Computed values

Compound & Symmetry & Case & Functional & ∫(ρ↑ − ρ↓) dV over the atom's Voronoi cell [electrons] \\
\hline
4H-carborundum & P6$_3$mc, no. 186 & As atom occupying a Si lattice site paired with a vanadium atom occupying a Si lattice site, 4H polytype, charge 0, spin 1, on the hexagonal site of Si and the quasi-cubic site of Si, about Cs symmetry, nucleus: Si with 4 C at 1.85 to 1.91 Å, 3.01 Å from the atom with the most spin & DD-PBE0 on HSE06 geometries & 0.009 \\